We ran r²SCAN-L on Ge2 Ta1 Ti2 Zr1 (P4mm, no. 99) and found that its V/N is 17.1 Å^3/atom.